Calculated properties

Calculations on the point defect Si_Ge (next to 3 Ge, 2 Ni, 2 Pd and 2 Zr) in Zr₂PdNiGe₄ in Pm (site fraction 1/16) with GGA-PBEsol yield a N(E) within ~0.4 eV of EF of 0.366 states/eV per atom.
Calculations on the neutral point defect v_Ni in NiAgAl₃ in R3m (35-atom simulation cell) with HSE06 hybrid DFT yield a N(E) within ~0.4 eV of EF of 0.357 states/eV per atom.
With HSE06 hybrid DFT, we obtain for the point defect Au_Cu in Y₃Cu in P4/mmm (25% Au doping) a N(E) within ~0.4 eV of EF of 1.051 states/eV per atom.
With GGA-PBEsol, we obtain for the point defect Ag_Cu (site 1 of 2) in Cu₃SbSe₄ in I4̄2m (site fraction 1/12) a N(E) within ~0.4 eV of EF of 0.391 states/eV per atom.
Calculations on a neutral Ru vacancy (next to 2 Co, 4 Ge, 4 Ru and 4 Si) in Ru3Co3Ge2Si4 in Amm2 (36-atom cell) with optB88-vdW yield a N(E) within ~0.4 eV of EF of 0.540 states/eV per atom, a spin polarization near EF of 2.84 %, a total magnetic moment per cell of 5.035 μB and a max. atomic spin moment ms of 0.672 μB.
Calculations on the neutral point defect La_Mg (next to 4 La, 4 Mg and 6 Zn) in Mg₃La₂Zn₃ in R3m (32-atom simulation cell) with TM yield a N(E) within ~0.4 eV of EF of 0.504 states/eV per atom.
With r2SCAN meta-GGA, we obtain for the neutral point defect v_Pd in La₂PdZn in P2₁/m (32-atom simulation cell) a N(E) within ~0.4 eV of EF of 0.961 states/eV per atom.
With LDA (VWN), we obtain for Pb substituting for Sb in ZrRuSb in F-43m (25% Pb) a N(E) within ~0.4 eV of EF of 1.146 states/eV per atom.
With MS-PBEl, we obtain for the point defect Br_Te (site 2 of 2) in RhPd₃Te₆ in R3 (site fraction 1/18) a N(E) within ~0.4 eV of EF of 0.503 states/eV per atom.
Calculations on Au₈In₃ in C2/m with TM yield a N(E) within ~0.4 eV of EF of 0.302 states/eV per atom.
With WC, we obtain for the point defect B_Al in B2 CoAl in Pm3̄m (12.5% B doping) (remark: doubtful: the k-mesh, or the interpolation on it, may be too coarse) a N(E) within ~0.4 eV of EF of 0.499 states/eV per atom.
With r2SCAN meta-GGA, we obtain for the neutral point defect v_Ga (5-fold site) in Ba₂Zn₄Ga₃Si in P4̄m2 (30-atom simulation cell) a N(E) within ~0.4 eV of EF of 0.420 states/eV per atom.
With HSE12, we obtain for CePdSb in P63/mmc a N(E) within ~0.4 eV of EF of 0.260 states/eV per atom, a spin polarization near EF of 26.22 % and a max. atomic spin moment ms of 1.004 μB. Experimentally, CePdSb (phase not stated) has an ordered moment of 0.9 μB (for Ce, low temperature).
With r2SCAN-L, we obtain for Mg3NiPd2Ga3 in P-62m (remark: doubtful) a N(E) within ~0.4 eV of EF of 0.399 states/eV per atom.
Calculations on W2Mo2Ir3Pt in Pmm2 with HSE06 hybrid DFT yield a N(E) within ~0.4 eV of EF of 0.445 states/eV per atom.
With GGA-PBEsol, we obtain for Ti₄MoWCr₆ in I4/mmm a N(E) within ~0.4 eV of EF of 1.291 states/eV per atom, a highest Γ-point phonon frequency of the simulation cell of 292.6 cm⁻¹ and an energy relative to the composition-weighted average of Ti₂WCr₃ and Ti₂MoCr₃ in their P4/mmm forms of 0.723 meV atom⁻¹.
With GGA-PBEsol, we obtain for IrAg₂Zn₆ in C2/m a N(E) within ~0.4 eV of EF of 0.260 states/eV per atom.
Calculations on Co substituting for Ni (6-fold site) in Ni2AgAl3 in P3m1 (1 in 8) with MS-PBEl yield a N(E) within ~0.4 eV of EF of 0.519 states/eV per atom.
Calculations on the point defect Br_Se (next to 3 Ca and 3 La) in Ca₂LaSe₃ in P3̄m1 (site fraction 1/12) with AM05 yield a N(E) within ~0.4 eV of EF of 0.312 states/eV per atom.
With GAM, we obtain for Ag substituting for Zn (site 3 of 3) in Ti2Zn5Sn in Pbam (1 in 20) a N(E) within ~0.4 eV of EF of 0.473 states/eV per atom.
With r2SCAN+SOC, we obtain for Ca₂AuCu₃Ge₄ in P4̄m2 a N(E) within ~0.4 eV of EF of 0.359 states/eV per atom.
With HSE06+D3(BJ), we obtain for the point defect Sb_S (site 6 of 8) in Ta₂WVS₈ in P3m1 (site fraction 1/24) (remark: doubtful: the cells may be in different spin or electronic states, so their differences needn't come from the stated change) a N(E) within ~0.4 eV of EF of 0.332 states/eV per atom, a spin polarization near EF of -10.85 % and a total magnetic moment per cell of 6.072 μB.
With HISS+SOC, we obtain for ReNi₄ in I4/m a N(E) within ~0.4 eV of EF of 0.385 states/eV per atom.
Calculations on Ti₂Ni₂CuAl₅ in P4/mbm with HSE12 yield a N(E) within ~0.4 eV of EF of 0.245 states/eV per atom.
Calculations on the neutral point defect v_Te in ZrNbSe₂Te₂ in P2/m (24-atom simulation cell) with LAK yield a N(E) within ~0.4 eV of EF of 0.486 states/eV per atom.
Calculations on Hf₃Zr₅N₈ in R3̄m with N12 yield a N(E) within ~0.4 eV of EF of 0.317 states/eV per atom.
With HSE06+D3(BJ), we obtain for HfSnSe₂Te₂ in P3̄m1 a N(E) within ~0.4 eV of EF of 0.103 states/eV per atom.
With r2SCAN meta-GGA, we obtain for the point defect Sn_Ge in V₄GaGe in P4/mmm (site fraction 1/4) a N(E) within ~0.4 eV of EF of 0.714 states/eV per atom.
Calculations on Nb₃N₂ in R3̄c with OFR2 yield a N(E) within ~0.4 eV of EF of 0.454 states/eV per atom.
With TM, we obtain for the point defect W_V (site 1 of 2) in Ta₂NbV₂N₅ in P3m1 (site fraction 1/8) a N(E) within ~0.4 eV of EF of 0.116 states/eV per atom.
With DFT-LDA, we obtain for Ga₃BN₂As₂ in Cm a N(E) within ~0.4 eV of EF of 0.062 states/eV per atom.
Calculations on the point defect Co_Al (11-fold site) in Fe₅Al₈ in I4̄3m (site fraction 1/16) with r2SCAN meta-GGA yield a N(E) within ~0.4 eV of EF of 0.432 states/eV per atom, a spin polarization near EF of -54.58 %, a total magnetic moment per cell of 19.89 μB and a max. atomic spin moment ms of 2.599 μB.